Simulation summary

Li7SbO6 (R3); DFT-r2SCAN; bulk modulus B 98 GPa
TlScSnS3 (Cmcm); r2SCAN+rVV10; electron effective mass along [100] 0.33 m0; electron effective mass along the b axis 1.3 m0; electron effective mass along the c axis 3.1 m0
La2Cu4ZnGa3 (P-4m2); DFT-r2SCAN; magnitude of CQ(Zn) 6.53 MHz; highest Zn NQR frequency 1.96 MHz
Ca2Mn2C2N (C2/m); DFT-r2SCAN; net magnetic moment μ 0.0 μB per atom
Ni3Pd2Se8 (C2/m); DFT-HSE06; calculated bandgap 0.0 eV
CsKSn2O3 (R-3m); r2SCAN+rVV10 shifted to the HSE06 gap; static index of refraction (electronic only) 2.10; electronic dielectric constant 4.42; refractive index at 589 nm 2.31; long-wavelength refractive-index anisotropy 0.106; Δn(589 nm) 0.189; direct-transition absorption onset at α = 1 × 10⁴ cm⁻¹ 1.76 eV
V3SeBr7 (Cm); r2SCAN+U+rVV10; electric field gradient (EFG) Vzz at selenium nuclei -2.94 ×10²¹ V/m²; ηQ(Se) 0.66
AlTi4Se4S4 (F-43m); DFT-r2SCAN; distance to the convex hull 12 meV per atom; E_coh per atom 4.82 eV atom⁻¹; ρ_calc 3.96 g/cm3
ScTiCu4Zn2 (P4/mmm); DFT-r2SCAN; average Bader volume of Sc 10.4 Å3; average Bader volume of Ti 10.1 Å3; average Bader volume of Cu 15.2 Å3; average Bader volume of Zn 14.2 Å3
Nb4C3P (P63/mmc); DFT-r2SCAN; Nb 4d projected DOS at the Fermi level (states/eV per Nb atom) 0.39; C 2p projected DOS at the Fermi level (states/eV per C atom) 0.067; P 3p projected DOS at the Fermi level (states/eV per P atom) 0.10
KZnBe2F8 (R-3); DFT-HSE06; max abs(m) in Zn atomic spheres 0.20 μ_B; max abs(m) in F atomic spheres 0.16 μ_B
Ag3Au12Al (P4/mmm); DFT-r2SCAN; σ_abs/V for a small spherical nanoparticle in water at λ = 400–700 nm 30 μm²/μm³; σ_abs/V for a small spherical nanoparticle in water at λ = 700–1350 nm 1.2 μm²/μm³
KRuBr5 (P-1); r2SCAN+rVV10; average volume per atom 29 Å^3/atom
LaPtAu4 (R3m); DFT-r2SCAN; formation enthalpy -0.6 eV atom⁻¹
V2MnFe (Fm-3m); r2SCAN with spin–orbit coupling; V orbital magnetic moment (spin quantization axis along a) -0.026 μ_B; Mn orbital magnetic moment (spin quantization axis along a) 0.007 μ_B; Fe orbital magnetic moment (spin quantization axis along a) 0.036 μ_B
ScNiCuSi2 (I-4m2); DFT-r2SCAN; electric field gradient (EFG) Vzz at scandium nuclei 0.78 ×10²¹ V/m²; ηQ(Sc) 0.00; magnitude of CQ(Sc) 4.13 MHz; highest Sc NQR frequency 0.885 MHz; electric field gradient (EFG) Vzz at nickel nuclei 0.16 ×10²¹ V/m²; ηQ(Ni) 0.00